Simulation summary

formula, symmetry, case, functional, isotropic ¹³C hyperfine coupling a [MHz], axial ¹³C hyperfine coupling b (A∥ = a + 2b) [MHz], net spin on the atom (in its Voronoi cell) [electrons]
cubic diamond (C), -, "Al–Be complex (AlC–BeC), charge +1, spin 1, about C3v symmetry, nucleus: C with 4 C at 1.53 to 1.54 Å, 2.42 Å from the atom with the most spin, mean of 6 alike", DD-PBE0 on HSE06 geometries, 6.66, 2.35, 0.032
4H-SiC, P63mc, "As on Si's site next to Sc on Si's site, 4H polytype, charge +1, spin 1/2, on the hexagonal site of Si and the quasi-cubic site of Si, about Cs symmetry, nucleus: C with 3 Si at 1.86 to 1.88 Å and 1 Sc at 2.16 Å, with the most spin", PBEsol on HSE06 geometries, 35.2, 32.8, 0.350